Simulation summary

We ran r2SCAN+rVV10 on non-crystalline zirconium barium oxynitride (Ba/(Zr+Ba) = 0.25, N/(N+O) = 0.13) (remark: a learned potential made the glass; this method failed its lab check; its conductivities tend to be low) and found that its AF thermal conductivity at 100 K is 0.395 W m⁻¹ K⁻¹, its AF thermal conductivity at 150 K is 0.537 W m⁻¹ K⁻¹, its AF thermal conductivity at 200 K is 0.636 W m⁻¹ K⁻¹, its AF thermal conductivity at 250 K is 0.704 W m⁻¹ K⁻¹, its AF thermal conductivity at 400 K is 0.809 W m⁻¹ K⁻¹ and its AF thermal conductivity at 500 K is 0.840 W m⁻¹ K⁻¹. We ran r2SCAN+rVV10 on non-crystalline HfZrO$_x$ (Hf:Zr = 53:47) (remark: a learned potential made the glass; this method failed its lab check; its conductivities tend to be low) and found that its AF thermal conductivity at 600 K is 1.05 W m⁻¹ K⁻¹. We ran r2SCAN+rVV10 on non-crystalline Si$_{0.56}$La$_{0.3}$Mg$_{0.08}$K$_{0.06}$O$_{1.68}$ (remark: a learned potential made the glass; this method failed its lab check; its conductivities tend to be low) and found that its AF thermal conductivity at 600 K is 0.738 W m⁻¹ K⁻¹. When non-crystalline Si$_{0.52}$B$_{0.25}$Zr$_{0.23}$O$_{1.875}$ is calculated with r2SCAN+rVV10 (remark: a learned potential made the glass; this method failed its lab check; its conductivities tend to be low), the AF thermal conductivity at 100 K is 0.381 W m⁻¹ K⁻¹, the AF thermal conductivity at 150 K is 0.504 W m⁻¹ K⁻¹, the AF thermal conductivity at 200 K is 0.588 W m⁻¹ K⁻¹, the AF thermal conductivity at 250 K is 0.648 W m⁻¹ K⁻¹, the AF thermal conductivity at 400 K is 0.760 W m⁻¹ K⁻¹ and the AF thermal conductivity at 500 K is 0.803 W m⁻¹ K⁻¹. We ran r2SCAN+rVV10 on non-crystalline InGaO$_x$ (In:Ga = 73:27) (remark: a learned potential made the glass; this method failed its lab check; its conductivities tend to be low) and found that its AF thermal conductivity at 600 K is 0.858 W m⁻¹ K⁻¹. When non-crystalline Ge$_{0.07}$Sb$_{0.23}$Te$_{0.24}$Se$_{0.46}$ is calculated with r2SCAN+rVV10 (remark: a learned potential made the glass; this method failed its lab check; its conductivities tend to be low), the AF thermal conductivity at 100 K is 0.137 W m⁻¹ K⁻¹, the AF thermal conductivity at 150 K is 0.143 W m⁻¹ K⁻¹, the AF thermal conductivity at 200 K is 0.146 W m⁻¹ K⁻¹, the AF thermal conductivity at 250 K is 0.147 W m⁻¹ K⁻¹, the AF thermal conductivity at 400 K is 0.149 W m⁻¹ K⁻¹ and the AF thermal conductivity at 500 K is 0.149 W m⁻¹ K⁻¹. We ran r2SCAN+rVV10 on non-crystalline Si$_{0.5}$Al$_{0.29}$B$_{0.21}$O$_{1.75}$ (remark: a learned potential made the glass; this method failed its lab check; its conductivities tend to be low) and found that its AF thermal conductivity at 100 K is 0.388 W m⁻¹ K⁻¹, its AF thermal conductivity at 150 K is 0.544 W m⁻¹ K⁻¹, its AF thermal conductivity at 200 K is 0.656 W m⁻¹ K⁻¹, its AF thermal conductivity at 250 K is 0.738 W m⁻¹ K⁻¹, its AF thermal conductivity at 400 K is 0.885 W m⁻¹ K⁻¹ and its AF thermal conductivity at 500 K is 0.939 W m⁻¹ K⁻¹. We ran r2SCAN+rVV10 on non-crystalline In$_{0.62}$Zn$_{0.25}$Si$_{0.13}$O$_{1.44}$ (remark: a learned potential made the glass; this method failed its lab check; its conductivities tend to be low) and found that its AF thermal conductivity at 100 K is 0.419 W m⁻¹ K⁻¹, its AF thermal conductivity at 150 K is 0.538 W m⁻¹ K⁻¹, its AF thermal conductivity at 200 K is 0.617 W m⁻¹ K⁻¹, its AF thermal conductivity at 250 K is 0.670 W m⁻¹ K⁻¹, its AF thermal conductivity at 400 K is 0.751 W m⁻¹ K⁻¹ and its AF thermal conductivity at 500 K is 0.774 W m⁻¹ K⁻¹. We ran r2SCAN+rVV10 on amorphous Hf62Al27La11 oxide (remark: a learned potential made the glass; this method failed its lab check; its conductivities tend to be low) and found that its AF thermal conductivity at 600 K is 0.973 W m⁻¹ K⁻¹. We ran r2SCAN+rVV10 on non-crystalline Ta$_{0.39}$La$_{0.33}$Hf$_{0.28}$O$_{2.03}$ (remark: a learned potential made the glass; this method failed its lab check; its conductivities tend to be low) and found that its AF thermal conductivity at 100 K is 0.373 W m⁻¹ K⁻¹, its AF thermal conductivity at 150 K is 0.495 W m⁻¹ K⁻¹, its AF thermal conductivity at 200 K is 0.584 W m⁻¹ K⁻¹, its AF thermal conductivity at 250 K is 0.648 W m⁻¹ K⁻¹, its AF thermal conductivity at 400 K is 0.752 W m⁻¹ K⁻¹ and its AF thermal conductivity at 500 K is 0.784 W m⁻¹ K⁻¹. We ran r2SCAN+rVV10 on non-crystalline Ti$_{0.91}$Al$_{0.09}$O$_{1.96}$ (remark: a learned potential made the glass; this method failed its lab check; its conductivities tend to be low) and found that its AF thermal conductivity at 100 K is 0.539 W m⁻¹ K⁻¹, its AF thermal conductivity at 150 K is 0.814 W m⁻¹ K⁻¹, its AF thermal conductivity at 200 K is 1.02 W m⁻¹ K⁻¹, its AF thermal conductivity at 250 K is 1.16 W m⁻¹ K⁻¹, its AF thermal conductivity at 400 K is 1.40 W m⁻¹ K⁻¹ and its AF thermal conductivity at 500 K is 1.47 W m⁻¹ K⁻¹. We ran r2SCAN+rVV10 on amorphous Zn43Sn40Hf17 oxide (remark: a learned potential made the glass; this method failed its lab check; its conductivities tend to be low) and found that its AF thermal conductivity at 600 K is 0.925 W m⁻¹ K⁻¹. When non-crystalline hafnium yttrium aluminum oxynitride (Y/(Hf+Y+Al) = 0.28, Al/(Hf+Y+Al) = 0.21, N/(N+O) = 0.47) is calculated with r2SCAN+rVV10 (remark: a learned potential made the glass; this method failed its lab check; its conductivities tend to be low), the AF thermal conductivity at 100 K is 0.377 W m⁻¹ K⁻¹, the AF thermal conductivity at 150 K is 0.513 W m⁻¹ K⁻¹, the AF thermal conductivity at 200 K is 0.619 W m⁻¹ K⁻¹, the AF thermal conductivity at 250 K is 0.698 W m⁻¹ K⁻¹, the AF thermal conductivity at 400 K is 0.828 W m⁻¹ K⁻¹ and the AF thermal conductivity at 500 K is 0.869 W m⁻¹ K⁻¹. We ran r2SCAN+rVV10 on non-crystalline Al$_{0.76}$Y$_{0.12}$Zr$_{0.12}$O$_{1.56}$ (remark: a learned potential made the glass; this method failed its lab check; its conductivities tend to be low) and found that its AF thermal conductivity at 600 K is 1.45 W m⁻¹ K⁻¹. We ran r2SCAN+rVV10 on amorphous Sb14Ge12Ga8Te66 (remark: a learned potential made the glass; this method failed its lab check; its conductivities tend to be low) and found that its AF thermal conductivity at 100 K is 0.136 W m⁻¹ K⁻¹, its AF thermal conductivity at 150 K is 0.141 W m⁻¹ K⁻¹, its AF thermal conductivity at 200 K is 0.143 W m⁻¹ K⁻¹, its AF thermal conductivity at 250 K is 0.144 W m⁻¹ K⁻¹, its AF thermal conductivity at 400 K is 0.145 W m⁻¹ K⁻¹ and its AF thermal conductivity at 500 K is 0.145 W m⁻¹ K⁻¹. When non-crystalline Al$_{0.5}$Mg$_{0.4}$Si$_{0.1}$O$_{1.35}$ is calculated with r2SCAN+rVV10 (remark: a learned potential made the glass; this method failed its lab check; its conductivities tend to be low), the AF thermal conductivity at 600 K is 1.67 W m⁻¹ K⁻¹. We ran r2SCAN+rVV10 on non-crystalline Hf$_{0.64}$Zr$_{0.24}$Mg$_{0.12}$O$_{1.88}$ (remark: a learned potential made the glass; this method failed its lab check; its conductivities tend to be low) and found that its AF thermal conductivity at 600 K is 1.03 W m⁻¹ K⁻¹. We ran r2SCAN+rVV10 on amorphous Si70Zn24Al6 oxide (remark: a learned potential made the glass; this method failed its lab check; its conductivities tend to be low) and found that its AF thermal conductivity at 600 K is 0.939 W m⁻¹ K⁻¹. We ran r2SCAN+rVV10 on non-crystalline Si$_{0.37}$Ti$_{0.32}$Nb$_{0.31}$O$_{2.155}$ (remark: a learned potential made the glass; this method failed its lab check; its conductivities tend to be low) and found that its AF thermal conductivity at 100 K is 0.433 W m⁻¹ K⁻¹, its AF thermal conductivity at 150 K is 0.591 W m⁻¹ K⁻¹, its AF thermal conductivity at 200 K is 0.702 W m⁻¹ K⁻¹, its AF thermal conductivity at 250 K is 0.784 W m⁻¹ K⁻¹, its AF thermal conductivity at 400 K is 0.930 W m⁻¹ K⁻¹ and its AF thermal conductivity at 500 K is 0.981 W m⁻¹ K⁻¹. We ran r2SCAN+rVV10 on non-crystalline In$_{0.14}$Ga$_{0.08}$Te$_{0.73}$Se$_{0.05}$ (remark: a learned potential made the glass; this method failed its lab check; its conductivities tend to be low) and found that its AF thermal conductivity at 100 K is 0.129 W m⁻¹ K⁻¹, its AF thermal conductivity at 150 K is 0.133 W m⁻¹ K⁻¹, its AF thermal conductivity at 200 K is 0.135 W m⁻¹ K⁻¹, its AF thermal conductivity at 250 K is 0.136 W m⁻¹ K⁻¹, its AF thermal conductivity at 400 K is 0.137 W m⁻¹ K⁻¹ and its AF thermal conductivity at 500 K is 0.137 W m⁻¹ K⁻¹. We ran r2SCAN+rVV10 on a-Hf18Si9La7.6O65.4 (remark: a learned potential made the glass; this method failed its lab check; its conductivities tend to be low) and found that its AF thermal conductivity at 600 K is 0.792 W m⁻¹ K⁻¹. When amorphous Al65Si35 oxide is calculated with r2SCAN+rVV10 (remark: a learned potential made the glass; this method failed its lab check; its conductivities tend to be low), the AF thermal conductivity at 100 K is 0.497 W m⁻¹ K⁻¹, the AF thermal conductivity at 150 K is 0.755 W m⁻¹ K⁻¹, the AF thermal conductivity at 200 K is 0.947 W m⁻¹ K⁻¹, the AF thermal conductivity at 250 K is 1.09 W m⁻¹ K⁻¹, the AF thermal conductivity at 400 K is 1.33 W m⁻¹ K⁻¹ and the AF thermal conductivity at 500 K is 1.41 W m⁻¹ K⁻¹. When non-crystalline Ge$_{0.09}$Sb$_{0.15}$Te$_{0.56}$S$_{0.2}$ is calculated with r2SCAN+rVV10 (remark: a learned potential made the glass; this method failed its lab check; its conductivities tend to be low), the AF thermal conductivity at 100 K is 0.124 W m⁻¹ K⁻¹, the AF thermal conductivity at 150 K is 0.129 W m⁻¹ K⁻¹, the AF thermal conductivity at 200 K is 0.131 W m⁻¹ K⁻¹, the AF thermal conductivity at 250 K is 0.132 W m⁻¹ K⁻¹, the AF thermal conductivity at 400 K is 0.133 W m⁻¹ K⁻¹ and the AF thermal conductivity at 500 K is 0.133 W m⁻¹ K⁻¹. We ran r2SCAN+rVV10 on non-crystalline Ti$_{0.5}$La$_{0.26}$Si$_{0.24}$O$_{1.87}$ (remark: a learned potential made the glass; this method failed its lab check; its conductivities tend to be low) and found that its AF thermal conductivity at 600 K is 0.990 W m⁻¹ K⁻¹.